{"compound": "Rb4HICl2", "space_group": "Cmmm", "method": "PBEsol", "remark": "doubtful: the cell and its end members may not have kept one structure", "enthalpy of mixing ΔH_mix from the Cmmm end members Rb4HCl3 and Rb4HI3 [meV atom⁻¹]": 2.833}